RPBE on rescaled PBEsol geometries predicts that the Mo solute atom at the (111) surface of Ir (Fm3̄m, cubic) (Mo dopant occupying a step-edge Ir lattice site, one dopant per 8.1 Å step length, non-reconstructed (332) vicinal slab, 12.5 Å terraces, close-packed B-step with a triangular microfacet) has a magnetic moment on the Mo atom of 0.0 Bohr magnetons.
r2SCAN meta-GGA gives Mo migration by the vacancy mechanism in Ru2Al3 (I4/mmm) (on Ru's site, paired with a vacancy of Ru) a m_Mo at the TS of 0 Bohr magnetons, a V_rel (saddle point) of 8.8 Å³, a nearest molybdenum-aluminum distance at the transition state of 2.59 Å and a nearest molybdenum-ruthenium distance at the transition state of 2.74 Å.